First-principles data

## Mg3MoO6 in R-3, no. 148
r2SCAN+U results
bulk modulus: 146 GPa

## Ti2FeCoSb2 in R3m, no. 160
DFT-r2SCAN results
bulk modulus: 129 GPa

## Li2Fe(SO4)2 in P2_1/c, no. 14
r2SCAN+U results
bulk modulus: 49 GPa

## HgGaSbTe in Pmm2, no. 25
r2SCAN+rVV10 results
bulk modulus: 46 GPa

## Li2Zn2Mo3O12 in Pnma
r2SCAN+U results
bulk modulus: 65 GPa

## Ba3Ir2Ga in P4/mmm, no. 123
DFT-r2SCAN results
bulk modulus: 36 GPa

## AlSb in F-43m
r2SCAN+rVV10 results
bulk modulus: 57 GPa
lab value: bulk modulus = 56 GPa

## LiSr3RuO6 in R-3c
DFT-r2SCAN results
bulk modulus: 106 GPa

## HoFe6Ga6 in Immm, no. 71
DFT-r2SCAN results
bulk modulus: 128 GPa

## TaNb2Pd in Cmmm
DFT-r2SCAN results
bulk modulus: 194 GPa

## strontium orthoborate (Sr3(BO3)2) in C2/m, no. 12
DFT-r2SCAN results
bulk modulus: 89 GPa

## Sc2NiAl8 in P4/mmm, no. 123
DFT-r2SCAN results
bulk modulus: 101 GPa

## ScHfSn in P4/nmm, no. 129
DFT (LDA) results
bulk modulus: 95 GPa

## ZnMn3O7 in R-3
DFT-r2SCAN results
bulk modulus: 118 GPa

## YGeO in P4/nmm, no. 129
DFT-r2SCAN results
bulk modulus: 94 GPa

## LiCrTi2N4 in Imma, no. 74
DFT-r2SCAN results
bulk modulus: 228 GPa